crystal	space group	system	method	remark	Eb to the dislocation (q = +1, Eb > 0 attractive) [eV]
SiC	P63mc	P on C's site at the Si core of the basal 90° Shockley partial, 4H polytype, Burgers vector 1/3⟨1-100⟩, line along ⟨11-20⟩, glide plane (0001), core structure: glide set, with the single-period reconstruction, one defect per 12.3 Å of line	dielectric-dependent r2SCAN hybrid on r2SCAN geometries	the same calculation in r2SCAN missed its lab check in Si	1.70